First-principles data

Calculations on NbWCr2N2(100) [P4/nmm, #129] (4.5 Å film) with GGA-PBE (remark: doubtful) yield a surface energy γ of 2.79 J m-2. Calculations on NbPt2(010) [Immm, #71] (9.9 Å film) with GGA-PBEsol yield a surface energy γ of 3.06 J m-2. Calculations on the (11-20) surface of ScAlN2 [P3m1] (5.0 Å film) with r²SCAN yield a surface energy γ of 1.73 J m-2. With RPBE, we obtain for the (010) face of lautite (CuAsS) (7.5 Å film) a surface energy γ of 0.32 J m-2. With GGA-PBEsol, we obtain for orthorhombic SrHfO3(100) [Pnma, #62] (11.6 Å film) a surface energy γ of 1.35 J m-2. Calculations on InGaAsBi(11-20) [R3m, #160] (13.2 Å film) with GGA-PBEsol yield a surface energy γ of 0.45 J m-2. With GGA-PBE, we obtain for rutile HfO2(001) [P4_2/mnm, #136] (8.0 Å film) a surface energy γ of 2.13 J m-2. With GGA-PBEsol, we obtain for pyrite-type SiP2(001) (11.4 Å film) a surface energy γ of 0.72 J m-2. With PET-OMat-S (machine-learned potential), we obtain for the (100) surface of Ti2Mo2CN [Imm2] (8.4 Å film) a surface energy γ of 1.90 J m-2. Calculations on the (110) surface of Ta [Im-3m] (13.9 Å film) with WC (remark: doubtful: it includes the strain energy of another functional's geometry) yield a surface energy γ of 2.56 J m-2. When Ta (bcc, Im-3m) is measured, the mean surface energy is 2.8 J/m². With LDA, we obtain for NiAs-type NiBi(10-10) (7.1 Å film) (remark: doubtful: it includes the strain energy of another functional's geometry) a surface energy γ of 1.11 J m-2. With GGA-PBEsol, we obtain for LaSi2NbO8(100) [I-4m2, #119] (6.9 Å film) a surface energy γ of 0.48 J m-2. Calculations on the (0001) surface of β-Ge3N4 [P63/m] (4.7 Å film) with GGA-PBE yield a surface energy γ of 2.00 J m-2. With PBEsol+D3(BJ), we obtain for fluorite CdF2(111) [Fm-3m, #225] (15.9 Å film) (remark: doubtful: it includes the strain energy of another functional's geometry) a surface energy γ of 0.65 J m-2. Calculations on TiVSi4(010) [Amm2, #38] (3.4 Å film) with LDA yield a surface energy γ of 2.41 J m-2. With revPBE, we obtain for IrCoSi2(100) [P2_1, #4] (4.6 Å film) (remark: doubtful: it includes the strain energy of another functional's geometry) a surface energy γ of 1.56 J m-2.